| formula | method | remark | surface reaction energy ΔE, each adsorbate in its own cell [eV] |
|---|---|---|---|
| surface reaction CH$_2$CN(ads) + O(ads) → CHCN(ads) + OH(ads) on Co(0001) | rev-vdW-DF2 | not checked against measurements | 0.46 |